NiSi in Pnma, Mn on Si's site; RPBE; on-site magnetic moment of the Mn point defect, component along the net moment of the supercell 3.75 μ_B
nickel monoaluminide in Pm3̄m, #221, substitutional manganese impurity at the aluminum site (Mn(Al)); RPBE; on-site magnetic moment of the Mn point defect, component along the net moment of the supercell 3.46 μ_B